* wurtzite MgSe [P63mc]: MACE-MPA-0+D3(BJ) (machine-learned potential) G_Hill 16.34 GPa, E_Hill 44.25 GPa, c11 74.49 GPa, c12 43.72 GPa, c13 36.19 GPa, c33 74.94 GPa